Calculated properties

r2SCAN predicts that an O atom (bonded to 1 In and 2 Zn; 2.74 Å from the defect) at interstitial H (charge -1; as H on metal; nearest metals Ga at 1.6 Å, Zn at 1.7 Å, In at 3.3 Å, Ga at 3.4 Å and In at 3.4 Å) in a-InGaZnO4 at a low density of 5.24 g/cm³ (remark: not checked against measurements; a learned potential made the glass; usually not the lowest form at this charge; without the cell's charged background, about 0.2 eV higher per unit of positive charge; with the core hole its sign may differ) has an initial-state ΔBE(O 1s) vs. the O mean in the defect-free film of -0.55 eV and an O 1s binding energy shift without final-state effects, relative to the same atom in the absence of the defect of -0.10 eV.